| Crystal | Symmetry | Functional | Result |
|---|---|---|---|
| CuAsO₂ | Pbcm | the study of doping limits (r²SCAN+rVV10, against HSE06's band edges) | p-type doping limit relative to the valence band maximum 0.01 eV; n-type doping limit below the conduction band minimum 1.92 eV; doping limit (lesser of n-type and p-type) 0.01 eV |
| Au₂Ca₄Se₃ | P3̄m1 | the study of doping limits (r²SCAN, against HSE06's band edges) | p-type doping limit relative to the valence band maximum 1.00 eV; n-type doping limit below the conduction band minimum -1.10 eV |
| ordered Ge₀.₂₅Si₀.₇₅ | R3̄m | the study of doping limits (r²SCAN, against HSE06's band edges) | p-type doping limit relative to the valence band maximum -1.52 eV; n-type doping limit below the conduction band minimum -1.20 eV |
| TaZn₂Cu₃O₆ | C2/m | the study of doping limits (r²SCAN, against HSE06's band edges) | p-type doping limit relative to the valence band maximum 0.09 eV; n-type doping limit below the conduction band minimum 1.72 eV |
| Li2ZnSe2 | P42/nmc | the study of doping limits (r²SCAN+rVV10, against HSE06's band edges) | p-type doping limit relative to the valence band maximum 0.85 eV; n-type doping limit below the conduction band minimum 0.91 eV; doping limit (lesser of n-type and p-type) 0.85 eV |
| AlGa₃Zn₂O₈ | R3̄m | the study of doping limits (r²SCAN, against HSE06's band edges) | p-type doping limit relative to the valence band maximum 2.03 eV; n-type doping limit below the conduction band minimum -0.08 eV |
| SnGe4Si3 | P63mc | the study of doping limits (r²SCAN+rVV10, against HSE06's band edges) | p-type doping limit relative to the valence band maximum -1.61 eV; n-type doping limit below the conduction band minimum -0.70 eV |
| Ta₂SiTe₄ | P2₁/c | the study of doping limits (r²SCAN+rVV10, against HSE06's band edges) | p-type doping limit relative to the valence band maximum -1.43 eV; n-type doping limit below the conduction band minimum -0.52 eV |
| SnO₅S | C2/c | the study of doping limits (r²SCAN, against HSE06's band edges) | p-type doping limit relative to the valence band maximum 0.98 eV |
| Li5MgSbSe2 | Imm2 | the study of doping limits (r²SCAN+rVV10, against HSE06's band edges) | p-type doping limit relative to the valence band maximum 0.35 eV; n-type doping limit below the conduction band minimum 0.36 eV |
| Sc₂C₃N₆ | R3̄c | the study of doping limits (r²SCAN, against HSE06's band edges) | p-type doping limit relative to the valence band maximum 1.83 eV; n-type doping limit below the conduction band minimum 0.68 eV |
| OsSeS | P213 | the study of doping limits (r²SCAN+rVV10, against HSE06's band edges) | p-type doping limit relative to the valence band maximum -0.36 eV; n-type doping limit below the conduction band minimum -1.59 eV |
| PtRb₂Te₂ | Immm | the study of doping limits (r²SCAN+rVV10, against HSE06's band edges) | p-type doping limit relative to the valence band maximum -0.92 eV; n-type doping limit below the conduction band minimum -0.11 eV |
| tolovkite (IrSbS) | - | the study of doping limits (r²SCAN+rVV10, against HSE06's band edges) | p-type doping limit relative to the valence band maximum -0.44 eV; n-type doping limit below the conduction band minimum -0.30 eV; larger of the doping-limit offsets EC − E_lim(n) and E_lim(p) − EV -0.30 eV |
| AgTaTeO6 | P312 | the study of doping limits (r²SCAN, against HSE06's band edges) | p-type doping limit relative to the valence band maximum 1.52 eV; n-type doping limit below the conduction band minimum 0.67 eV; doping limit (lesser of n-type and p-type) 0.67 eV |
| Ti3O3N2 | Cmcm | the study of doping limits (r²SCAN, against HSE06's band edges) | p-type doping limit relative to the valence band maximum 2.03 eV; n-type doping limit below the conduction band minimum 0.77 eV |
| SnRaO₃ | Pm3̄m | the study of doping limits (r²SCAN, against HSE06's band edges) | p-type doping limit relative to the valence band maximum 0.92 eV; n-type doping limit below the conduction band minimum -2.08 eV |
| Li₄NaK₂₇Si₃₂ | R3 | the study of doping limits (r²SCAN+rVV10, against HSE06's band edges) | p-type doping limit relative to the valence band maximum 1.25 eV; n-type doping limit below the conduction band minimum 0.39 eV; doping limit (lesser of n-type and p-type) 0.39 eV |
| Ba₃Ge₄S | I4/mcm | the study of doping limits (r²SCAN, against HSE06's band edges) | p-type doping limit relative to the valence band maximum -0.46 eV; n-type doping limit below the conduction band minimum -0.57 eV |
| BeZn₄O₅ | Cmc2₁ | the study of doping limits (r²SCAN, against HSE06's band edges) | p-type doping limit relative to the valence band maximum 0.20 eV; n-type doping limit below the conduction band minimum -1.05 eV |
| GaSb | - | the study of doping limits (r²SCAN+rVV10, against HSE06's band edges) | p-type doping limit relative to the valence band maximum -0.85 eV; n-type doping limit below the conduction band minimum -0.12 eV |
| Al₇ZnMgLi₃Sb₄Te₈ | P1 | the study of doping limits (r²SCAN+rVV10, against HSE06's band edges) | p-type doping limit relative to the valence band maximum 0.68 eV; n-type doping limit below the conduction band minimum 0.70 eV; doping limit (lesser of n-type and p-type) 0.68 eV |
| Ga₂ZnMgAgNaS₆ | C2 | the study of doping limits (r²SCAN, against HSE06's band edges) | p-type doping limit relative to the valence band maximum 1.20 eV; n-type doping limit below the conduction band minimum 0.98 eV; doping limit (lesser of n-type and p-type) 0.98 eV |
| Ba3GeI2 | C2/m | the study of doping limits (r²SCAN, against HSE06's band edges) | p-type doping limit relative to the valence band maximum 0.01 eV; n-type doping limit below the conduction band minimum -0.80 eV |